Compound & Space group & Method & Remark & Formation energy referenced to the Fm-3m phases of Ba2ZrHfO6 and Ca2ZrHfO6 [meV/atom] \\
\hline
HfZrCaBaO6 & #216 & optB88-vdW & doubtful: the cell and its end members may not have kept one structure & 9.214 \\